Computed values

compound & space group & case & theory & formation energy E$_f$ [eV] \\
\hline
nickel hafnium germanide Ni$_2$HfGe$_2$ & I4/mmm & point defect V$_{Ni}$ (q = 0), supercell size: 25 atoms, reference: pure elements & r2SCAN meta-GGA & 0.31 \\